Ru(0001) (clean surface), reaction Ru(C6H6)(chd) → Ru(chd)* + C6H6* (Ru(C6H6)(chd) = (benzene)(1,3-cyclohexadiene)ruthenium) at a full inhibitor layer of butanethiol (bound by BuSH → C4H9S* + ½ H2; 5.7 per nm²), 1.57 nm² cell
functional: r²SCAN+rVV10
remark: not checked against measurements; a surface atom is drawn up, over an unknown barrier; the top may be a constrained point on the way into the layer
E_TS relative to the separated reactants: 6.94 eV
ΔE_TS, inhibited minus uninhibited surface, each at its best site: 10.03 eV

amorphous Si3N4 with 4.3 NH2 and 4.3 NH per nm², reaction [C2H2N3]* + Ru(tmm)(CO)3 → [C2H2N3]Ru(tmm)(CO)2* + CO (Ru(tmm)(CO)3 = tricarbonyl(trimethylenemethane)ruthenium) at a full inhibitor layer of 1,2,4-triazole (bound by triazole + NH2* → C2H2N3* + NH3; 3.4 per nm²), less one molecule per cell,, 1.16 nm² cell
functional: r²SCAN+rVV10
remark: not checked against measurements; from a constrained structure, not a true saddle; its edge-sharing tetrahedra may be unusually reactive; one patch of a glass that a learned potential made; the slab has a lower form
E_TS relative to the separated reactants: 0.26 eV
activation energy from the adsorbed state: 1.07 eV

amorphous SiO₂ surface with an OH density of 4.1 nm⁻², reaction [C2H5O]* + MoF6 → F* + [C2H5O]MoF5 at a full inhibitor layer of ethanol (bound by EtOH + OH* → C2H5O* + H2O; 3.4 per nm²), 1.45 nm² cell
functional: rev-vdW-DF2//r²SCAN+rVV10
remark: not checked against measurements; one patch of a glass that a learned potential made; the slab has a lower form
E_TS relative to the separated reactants: 0.60 eV
activation energy from the adsorbed state: 0.90 eV
ΔE_rxn (separated reactants → adsorbed products): -0.97 eV
ΔE_r for non-interacting reactants going to non-interacting products: -0.46 eV

Cu(111) (clean surface), reaction CoCp2 → C10H9Co* + H* (by C-H scission; CoCp2 = bis(cyclopentadienyl)cobalt) at a full inhibitor layer of acetic acid (bound by AcOH → C2H3O2* + ½ H2; 6.7 per nm²), less one molecule per cell,, 1.48 nm² cell
functional: rev-vdW-DF2//r²SCAN+rVV10
remark: not checked against measurements; the inhibitors move aside, over an unknown barrier
E_TS relative to the separated reactants: 1.40 eV
activation energy from the adsorbed state: 2.10 eV
ΔE_TS, inhibited minus uninhibited surface, each at its best site: 1.40 eV
ΔE_rxn (separated reactants → adsorbed products): 0.87 eV